Bi1 S1 Sb1 Te2 (R3m, #160) / DFT-LDA / bulk modulus K: 51 GPa
ordered In0.5Ga0.5AlO3 (Cm, #8) / PBEsol+D3(BJ) (remark: doubtful: it includes the strain energy of another functional's geometry) / enthalpy of formation: -2.4 eV/atom
wurtzite CdS, ε = +2% along [11-20], all other strain components zero / PBE+D3(BJ) / strain-induced change in total energy: 2.493 meV per atom / uniaxial stress (tension positive): 1.573 GPa
ordered CuCd0.5Zn0.5O2 (Pm, #6) / DFT (PBE) / atomic volume: 13 Å³ per atom
ordered Sn0.5Ge0.5Se (P4/mmm, #123) / DFT-LDA (remark: doubtful) / G_Hill: 39.05 GPa / Young's modulus (Voigt–Reuss–Hill average): 97.72 GPa / elastic tensor component C11: 117.3 GPa / elastic tensor component C12: 68.19 GPa / elastic tensor component C13: 10.67 GPa / elastic tensor component C33: 175.6 GPa
C15b MgCu4Sn, -0.75% [110] uniaxial strain / DFT (PBE) / strain-induced change in total energy: 0.402 meV per atom / uniaxial stress (tension positive): -1.010 GPa
Cu3 Pt1 (Pm-3m, #221) / DFT (PBE) (remark: doubtful) / density ρ: 12.36 g/cm³
LiGaSTe (Aem2) / PET-OMat-S (machine-learned potential) / lowest optical phonon frequency at Γ (imaginary shown as negative): 40.25 cm^-1
ordered Mo0.5W0.5S2, two-dimensional crystal / DFT (PBE) (remark: doubtful) / harmonic average of the effective mass of holes over crystal directions: 0.492 m0
Cl2 H1 Na1 Zn1 (Pmmm, #47), under an applied pressure of 5 GPa / DFT (PBEsol) / average electron effective mass: 0.72 m0
ordered Sn0.25Si0.25Ge0.5 (P-4m2, #115), +1% biaxial strain parallel to (001) / DFT (PBE) / atomic volume: 26 Å³ per atom
C1 S1 Sc2 (P3m1, #156) / PET-OMAD-S (machine-learned potential) / atomic volume: 20 Å³ per atom
H1 P1 Sr2 (P3m1, #156) / vdW-DF-cx / lowest optical phonon frequency at Γ (imaginary shown as negative): 100.2 cm^-1
ordered Sn0.25Ge0.25Si0.5O2 (Pmmm, #47) / MACE-MPA-0 (machine-learned potential) / enthalpy of formation: -2.2 eV/atom
Al1 B1 N2 (P3m1, #156), under an applied pressure of 16 GPa / DFT (PBEsol) / low-frequency dielectric constant: 10
Nb5CN4 (R-3m), at 9 GPa / revTPSS / density of states within about 0.2 eV of the Fermi energy: 0.404 states/eV per atom